Simulation summary

gas-phase reaction TiCl2(OH)2 → TiCl2(OH) + OH; PBE0-D3(BJ) (remark: not checked against measurements); bond dissociation enthalpy (BDE) at 298 K: 415.6 kJ/mol; entropy of reaction, ΔS_rxn (T = 298 K, P = 1 bar): 156 J/(mol K)
monoclinic HfO2, B_i, net spin 1 μB at charge +2 and 0 μB at charge +1, in a metastable form at charge +2; HISS (remark: one charge is never the lowest (negative U); the host also self-traps holes; such barriers missed their lab check, and real ones can be far lower); classical hole-capture energy barrier from the crossing of the configuration-coordinate curves, initial charge +1: 0.87 eV; Marcus barrier for hole capture in charge state +1: 0.75 eV
low-density amorphous InGaZnO4 (5.24 g/cm³), In atom (neighbours O at 2.00, 2.04, 2.13 and 2.15 Å; nearest metal Ga at 3.07 Å; 5.13 Å from the defect) at an O vacancy (charge +1; the missing O was bonded to 1 In and 2 Zn; nearest metals Zn at 2.1 Å, Zn at 2.2 Å, In at 2.2 Å, Zn at 3.5 Å and In at 5.0 Å); HSE06 on r2SCAN geometries (remark: not checked against measurements; a learned potential made the glass; this method's Ga and In couplings were 30 to 70% too small in two measured radicals; the isotropic part lacks core polarization; this form is never the stable one in HSE06); ¹¹⁵In Fermi contact hyperfine coupling: 111 MHz; principal ¹¹⁵In hyperfine coupling constant of least magnitude: 110 MHz; ¹¹⁵In HFCC (intermediate-magnitude principal component): 111 MHz; strongest principal hyperfine coupling to the indium-115 nucleus: 112 MHz
gaseous Lu(OH)2, name: dihydroxolutetium; ωB97M-V//ωB97X-D3(BJ) (remark: not checked against measurements); first vertical ionization energy: 6.09 eV; AIE: 6.03 eV; electron affinity at the fixed neutral geometry: 0.85 eV; adiabatic electron affinity (AEA): 0.94 eV; anion VDE: 0.94 eV
amorphous phase of In-Ga-Zn-O with 5:1:3 cation stoichiometry, In atom (bonded to 6 O; 3.67 Å from the defect) at an O vacancy holding two H (charge 0; as two H on metals; the missing O was bonded to 3 In and 1 Zn; nearest metals In at 2.0 Å, In at 2.5 Å, Zn at 2.5 Å, In at 2.7 Å and In at 2.8 Å); r²SCAN (remark: not checked against measurements; a learned potential made the glass; includes a lasting rearrangement of the glass; with the core hole its sign may differ); initial-state contribution to the In 1s binding energy shift from the average over In atoms in the defect-free film: -0.13 eV; initial-state contribution to the In 1s binding energy shift, referenced to the same atom with no defect present: 0.08 eV
anatase TiO2 with 1 Ti replaced by Te in a supercell of 8 formula units, stress-free, space group Cm, the ideal anatase cell's axes a ≤ b; r2SCAN+rVV10 (remark: not checked against measurements); a-axis lattice constant: 3.813 Å; lattice constant b: 3.834 Å; c-axis lattice constant: 9.768 Å; cell volume per formula unit: 35.67 Å^3; maximum angular distortion of the unit cell from 90°: 2.4 deg
the gas-phase dissociative ionization e⁻ + SiH3(OSiMe3) → SiH3⁺ + OSiMe3 + 2 e⁻; ωB97M-V//ωB97X-D3(BJ) (remark: not checked against measurements); 0 K thermochemical threshold energy: 13.48 eV
Si27C18O45H54 supercell representing low-k OSG (SiCOH) with 2 terminal methyls per 3 Si, one triplet O2 molecule, at one cell's bottleneck, centred 1.84 Å from the nearest atom of the undisturbed glass, closest contact O to H 2.23 Å, at the transition state; r2SCAN+rVV10 (remark: the glass is a bond-switching model; the search can miss sites where the gas takes an electron or reacts); highest harmonic eigenfrequency of the guest with the glass immobilised: 1630 1/cm; 2nd highest harmonic eigenfrequency of the guest with the glass immobilised: 210 1/cm; 3rd highest harmonic frequency of the guest (host atoms fixed): 180 1/cm; 4th highest harmonic normal-mode frequency of the gas species with the glass network fixed: 120 1/cm; 5th highest harmonic normal-mode frequency of the gas species with the glass network fixed: 120 1/cm